Calculated properties

We ran DFT-PBEsol on a (11-20)-oriented surface of AlB3As4 in #160 (film thickness 5.2 Å) and found that its work function φ is 5.32 eV.

When a (110)-oriented slab of CaYIr (roughly 7 Å in thickness, outermost Ca sites occupied by Sr) is calculated with DFT (LDA), the work function φ is 3.03 eV.

We ran DFT (LDA) on a (101)-oriented surface of Sc2ZrGa2 in #127 (film thickness 12.3 Å) and found that its work function φ is 3.62 eV.

When a (001)-oriented surface of HfPd2Au6 in #12 (film thickness 12.3 Å) is calculated with DFT-r2SCAN, the work function φ is 4.77 eV.

We ran DFT-r2SCAN on a (100)-oriented surface of Ba2Sc2Sb2P in #139 (film thickness 12.3 Å) and found that its work function φ is 2.76 eV.

When the (10-10) surface of Zr3Ir2RhGa3 in P-62m (18.6 Å film) is calculated with rev-vdW-DF2, the work function φ is 4.34 eV.

When a (110)-oriented surface of TiTa2NbC4 in #123 (film thickness 4.4 Å) is calculated with DFT-PBEsol, the work function φ is 3.49 eV.

We ran DFT-HSE06 on the (101) surface of TaNb4Mn5 in P4/mmm (8.9 Å film) and found that its work function φ is 3.76 eV.